Computed values

hexagonal BN, vacancy-N pair (V_B–N_B), at the measured lattice, charge 0, spin 1/2, about Cs symmetry, nucleus: B with 3 N at 1.39 to 1.49 Å, 1.39 Å from the atom with the most spin by hybrid DFT (HSE06) -> nuclear quadrupole coupling constant of ¹¹B 3.37 MHz, η_EFG 0.38, spin density integrated over the atom's Voronoi cell 0.013 electrons, integrated s spin density inside the atomic PAW sphere 0.002 electrons, p-projected spin magnetization within the atom's PAW sphere 0.004 electrons